V_O in a-In-Ga-Sn-O (In:Ga:Sn = 4:1:1), mean over 4 sites with 3 In + 1 Ga around the O site, Fermi level at the conduction band minimum, against ½O2 by hybrid DFT (HSE06) (remark: a learned potential made the glass; not checked against measurements) -> formation energy at charge +2 2.42 eV
wurtzite GaN (space group P63mc), Mn on Ga's site next to interstitial Li, in its lowest form at each charge by hybrid DFT (HSE06) (remark: not checked against measurements) -> defect level E(+1/0) − Ev, hydrostatic strain with ΔV/V₀ = -1.5% 1.179 eV, defect level E(+1/0) − Ev, hydrostatic strain with ΔV/V₀ = +1.5% 1.095 eV, defect level E(+1/0) − Ev, (001) biaxial strain of -2% 1.200 eV, defect level E(+1/0) − Ev, (001) biaxial strain of +2% 1.005 eV, ε(+1/0) − E_VBM for the lowest-energy orientation under [100] uniaxial stress at -1% strain 1.134 eV, ε(+1/0) − E_VBM for the lowest-energy orientation under [100] uniaxial stress at +1% strain 1.128 eV